First-principles data

| Crystal | System | Functional | Remark | Result |
|---|---|---|---|---|
| freestanding (010)-oriented ZrO2 thin film 2 cation layers thick, cut from the ferroelectric orthorhombic Pca2_1 phase | c-axis polarization, 2 H2O added to each side of the slab, in-plane cell area 27 Å² | LDA on r2SCAN+rVV10 geometries | not checked against measurements; sensitive to the arrangement of H | magnitude of the vacuum-level offset between the two faces 0.00 eV |
| a free-standing (010) film of 6 cation layers cut from polar orthorhombic (Pca21) HfO2 | polar axis c, with 1 × (O replaced by NH) on each face per 26 Å² cell | HSE06 on r2SCAN+rVV10 geometries | not checked against measurements; sensitive to the arrangement of H | magnitude of the vacuum-level offset between the two faces 0.00 eV; ΔIP vs. bare film (bulk VBM reference, mean of both surfaces) -0.85 eV |
| unsupported 6-cation-layer Hf0.5Zr0.5O2 (100) slab cleaved from the monoclinic P21/c phase | alternating Hf and Zr planes, 2 HCl adsorbed per 27 Å² cell on each surface | r2SCAN+rVV10 | not checked against measurements; sensitive to the arrangement of H | magnitude of the vacuum-level offset between the two faces 0.00 eV; ΔIP vs. bare film (bulk VBM reference, mean of both surfaces) 0.80 eV |
| unsupported (01-12) slab of corundum-type α-Ga2O3 (space group R-3c) containing 8 cation layers | indexed in a 5.0 × 5.0 × 13.4 Å basis, double-sided H2O adsorption, 1 per side per 27 Å² cell | PBEsol on r2SCAN+rVV10 geometries | not checked against measurements; sensitive to the arrangement of H | magnitude of the vacuum-level offset between the two faces 0.00 eV |